Simulation summary

PET-OMat-S (machine-learned potential) predicts that Te2SeSO8 [Cm] (+1% biaxial strain in the (010) plane) has a volume per atom of 16.7 Å³ per atom.